{"formula": "anatase titanium dioxide", "sg": "I4_1/amd", "case": "substitutional manganese on the titanium site, charge -2, spin 5/2, about D2d symmetry, nucleus: Mn with 6 O at 2.05 to 2.19 Å, part of the defect and with the most spin", "xc": "HSE06 hybrid DFT", "remark": "transition-metal guests' couplings missed their lab check; the orbital term is left out, and may be large", "⁵⁵Mn Fermi contact parameter [MHz]": -159, "dipolar part T of the ⁵⁵Mn hyperfine interaction (A∥ = a_iso + 2T) [MHz]": 0.46}